With r²SCAN shifted to the HSE06 gap, we obtain for BrF8Na2 (C2/m) a refractive index at 589 nm (at 24° from a) of 1.61, a refractive index at 589 nm (along b) of 1.62 and a refractive index at 589 nm (at 46° from c) of 1.82.
With r²SCAN+U+rVV10 shifted to the HSE06 gap, we obtain for MnBr2·4H2O (P21/c) a refractive index at 589 nm (at 17° from a) of 1.67, a refractive index at 589 nm (along b) of 1.69 and a refractive index at 589 nm (at 37° from c) of 1.74.